crystal & space group & theory & ΔH$_{f}$ [eV/atom] \\
\hline
tetragonal Tl$_{4}$PbTe$_{3}$ & I4/mcm & r2SCAN+rVV10 & -0.4 \\
tetragonal Zn$_{5}$Te$_{4}$I$_{2}$ & P$\bar{4}$m2 & optB86b-vdW & -0.5 \\